- In2Ga2AlN5 in C2221, +1% uniaxial strain along [010]: DFT-PBE hole mass (harmonic mean over directions) 0.259 m_e, energy relative to the unstrained cell 0.521 meV/atom, uniaxial stress, positive in tension 1.276 GPa
- SnCdO2 in P4mm, no. 99, same cell size and shape as SnZnO2: PBE+D3(BJ) hole mass (harmonic mean over directions) 0.831 m_e
- Li2CuTeS3I in Cm, no. 8: DFT-PBE hole mass (harmonic mean over directions) 0.775 m_e, shear modulus (Hill average) 8.81 GPa, Young's modulus (Hill average) 23.88 GPa
- ordered W0.75Mo0.25S1.25Se0.75 in Pm, no. 6, at 8 GPa: GLLB-SC hole mass (harmonic mean over directions) 0.620 m_e
- Ge2Sb2S5 in P-3m1: rev-vdW-DF2 hole mass (harmonic mean over directions) 0.362 m_e
- ordered Ba0.5Sr0.5TiO3 in Amm2, no. 38, at 8 GPa: DFT-PBEsol (remark: doubtful) hole mass (harmonic mean over directions) 1.117 m_e
- ordered Sn1.5Ge1.5N4 in R-3m, no. 166, (0001)-plane biaxial strain: +2.25%: GLLB-SC (remark: doubtful) hole mass (harmonic mean over directions) 1.262 m_e
- Ca2BiTaO6 in Pmm2, no. 25: revPBE (remark: doubtful) hole mass (harmonic mean over directions) 1.212 m_e
- WMoSe2Te2 in Imm2, +2% uniaxial strain along [001]: DFT-PBE hole mass (harmonic mean over directions) 1.061 m_e
- Ag2VNbO6 in Fm-3m, no. 225: DFT (LDA) hole mass (harmonic mean over directions) 1.524 m_e
- KScSn2O6 in Pmm2, no. 25, (010)-plane biaxial strain: +1.5%: GLLB-SC (remark: doubtful) hole mass (harmonic mean over directions) 2.478 m_e
- Zr3GeO8 in C2/m, no. 12: PBE+rVV10L hole mass (harmonic mean over directions) 2.079 m_e
- ordered Cs0.5Na0.5F in R-3m, no. 166, (0001)-plane biaxial strain: +1%: revPBE (remark: doubtful) hole mass (harmonic mean over directions) 3.211 m_e
- antimony(III) selenide in Pnma, no. 62, +1.5% [010] uniaxial strain, lateral dimensions fixed: GLLB-SC hole mass (harmonic mean over directions) 0.488 m_e
- Pb3Hf2SnO9 in P3m1, no. 156: DFT-PBEsol hole mass (harmonic mean over directions) 0.870 m_e
- GaAl3N4 in Cm, -0.75% biaxial strain in the (001) plane: DFT (LDA) hole mass (harmonic mean over directions) 0.689 m_e, energy relative to the unstrained cell 1.464 meV/atom, mean in-plane stress, positive in tension -3.056 GPa